DFT results

crystal  space group  case  method  remark  result
otherwise clean Si(001)-(2×1) surface  -  band of the bend of SiH bonded to three Si (2 modes per cell) at the reacting site after the step SiH2* → SiH* + H* (bridging neighbouring atoms of two dimers in one row (Si and Ge)), computational cell 2.4 nm² in area  rev-vdW-DF2  the product may have lower forms  harmonic wavenumber (intensity-weighted mean) 587 cm-1
hydroxylated α-Al2O3(0001), with 15.3 bridging OH per nm²  -  Al atom (in C2H6Al; bonded to 2 C, and to 2 O of the surface) of the adsorbed product of the step O-SiMe3* + AlMe3 → O-AlMe2* + SiMe4 (earlier: SiMe3(NMe2) binds at O-H and loses NMe2 as HNMe2), coverage 0.73 per nm²  PBEsol ΔSCF on r²SCAN+rVV10 geometries  not checked against measurements; the product may have lower forms  core-level Al 2p3/2 binding-energy shift (relative to Al bonded to 3 C in gaseous AlMe3) -2.19 eV
InGaZnO4 (space group R3m) doped with 3.1×10²¹ cm⁻³ Hf on 25% of the Zn sites  -  crystalline, separate Ga and Zn layers, periodic dopants (q = 0), undoped r2SCAN cell, w/o SOC  LAK on r²SCAN geometries  not checked against measurements; the Fermi level is uncertain  Fermi level above the conduction band edge 2.517 eV
ruthenium aluminide  Pm-3m, No. 221  under [111] uniaxial tensile stress  r²SCAN  run without spin, though a magnetic state lies lower at the highest stress  strain energy (at 1% tensile strain) 1.3 meV/atom; strain energy (at 2.5% tensile strain) 7.9 meV/atom; strain energy (at 5% tensile strain) 29.0 meV/atom; strain energy (at 7.5% tensile strain) 60.2 meV/atom; strain energy (at 10% tensile strain) 98.7 meV/atom; strain energy (at 12.5% tensile strain) 141.8 meV/atom
adsorbed Al atom on the mixed Al/Cu termination of C2/m CuAl(20-1)  -  β = 125° unit cell, top atoms displaced to the lowest-energy structure found in the original surface cell  RPBE  the same calculation in r2SCAN missed its lab check on pure metals' adatoms; this form of the face wouldn't be stable in equilibrium  migration barrier (along [0-10]) 0.43 eV; activation energy of diffusion, formation plus migration (along [0-10], stoichiometric crystal at 300 °C) 0.65 eV; migration barrier (across [0-10]) 0.99 eV; activation energy of diffusion, formation plus migration (across [0-10], stoichiometric crystal at 300 °C) 1.21 eV
freestanding HfO2 membrane with (001) faces and 4 cation layers, derived from the tetragonal P42/nmc polymorph  -  indexed with a = 3.6 Å, b = 3.6 Å, c = 5.2 Å, slab cell relaxed in plane, per-area values normalized to the as-cut area, no adsorbates  PBEsol on r²SCAN+rVV10 geometries  not checked against measurements; the film left that phase as it relaxed, and what it became depends on the search  excess energy per surface area (mean of both faces, relative to the crystal) 0.886 J/m²; energy relative to the bulk monoclinic (P21/c) phase 486.4 meV per cation; magnitude of the difference between its faces' vacuum levels 0.00 eV
hydroxylated bixbyite In2O3(111) surface bearing 3.4 bridging OH/nm², after 1.1 OH/nm² were substituted by F  -  periodic surface cell, 1.78 nm² in area  r²SCAN+rVV10  from a provisional projection  mean F-In ICOHP (added F bonded to 2 In) -2.85 eV; mean F-In bond order ICOBI (added F bonded to 2 In) 0.30
non-crystalline In-Zn oxide of metal composition In:Zn = 2:1  -  O atom (bonded to 4 In; 2.63 Å from the defect) at an O vacancy (charge +2; the missing O was bonded to 3 In; nearest metals In at 2.2 Å, In at 2.2 Å, In at 2.8 Å, In at 3.3 Å and In at 3.6 Å)  HSE06 on r²SCAN geometries  such values missed their lab check; a learned potential made the glass; includes a lasting rearrangement of the glass; the sign means little, as η is near 1  quadrupole coupling C_Q of ¹⁷O 1.63 MHz